RuO2 [I41/amd, tetragonal] was studied in GGA-PBEsol, where its formation enthalpy equals -0.92 eV atom⁻¹. When RuO2 (tetragonal, P42/mnm) is measured, the formation enthalpy is -305 kJ/mol (298 K).
Within PBE+D3(BJ), HfSn2Se6 [C2/m, monoclinic] is found to have a formation enthalpy of -0.65 eV atom⁻¹.
Na2PNbS6 [R3] was studied in GGA-PBE, where its formation enthalpy equals -0.63 eV atom⁻¹.
Within r²SCAN, Ag2Mg3Zn [P63/mmc, hexagonal] is found to have a formation enthalpy of 0.07 eV atom⁻¹.